formula; space group; functional; second-order elastic constant C44 [GPa]; second-order elastic constant C55 [GPa]; second-order elastic constant C66 [GPa]; second-order elastic constant C15 [GPa]; second-order elastic constant C25 [GPa]; second-order elastic constant C35 [GPa]
ordered CuSe₀.₅S₁.₅; Pm; r²SCAN; 35.1; 54.1; 20.9; 5.2; 1.8; 1.7